{"formula": "Sr₄CaAl₉", "sg": "R-3m", "xc": "r2SCAN", "nearest neighbours (Al–Al) [Å]": 2.69, "nearest neighbours (Sr–Al) [Å]": 3.24, "nearest neighbours (Ca–Al) [Å]": 3.68}
{"formula": "Ho₄OsBr₄", "sg": "C2/c", "xc": "r²SCAN+rVV10", "formation energy [eV/atom]": -1.5}